Computed values

| Formula | Space group | Case | Method | Remark | Result |
|---|---|---|---|---|---|
| Zr2RuSi2 | Immm | - | DFT (r2SCAN) | - | a-axis length 3.834 Å; b-axis lattice constant 5.283 Å; c lattice constant 8.255 Å; density 6.747 g/cc; average distance from each atom to its closest neighbor 2.562 Å; shortest Si–X distance (X in the first shell) 2.394 Å |
| Ti2HgI4 | C2/m, monoclinic | - | DFT (PBEsol) | - | enthalpy of formation -0.8 eV per atom |
| BaMn2SbAs | I4mm, tetragonal | - | PET-OMat-S (machine-learned potential) | not the ground state | cell volume per atom 22 A^3/atom |
| YCo2NiB | P4/mmm, tetragonal | in the YRh2NiB lattice | DFT (r2SCAN) | without LO-TO splitting | ω_max(Γ) 590 cm⁻¹ |